compound  symmetry  system  theory  result
4H-Ge  No. 194  +1.5% shear strain between [0001] and [11-20]  Tersoff (force field)  strain energy per atom 0.856 meV atom⁻¹; shear component of the stress tensor 0.803 GPa
Ni3Fe  No. 59  -2% biaxial strain in the (001) plane  EAM (force field)  strain energy per atom 6.812 meV atom⁻¹; half-trace of the in-plane stress tensor (compression negative) -4.947 GPa
In3AlN3As  No. 6  -1.2% biaxial strain in the (100) plane  LDA  strain energy per atom 3.589 meV atom⁻¹; half-trace of the in-plane stress tensor (compression negative) -2.911 GPa
Ag4In4Se5S3  No. 1  +2% biaxial strain in the (001) plane  r2SCAN  strain energy per atom 4.509 meV atom⁻¹; half-trace of the in-plane stress tensor (compression negative) 1.396 GPa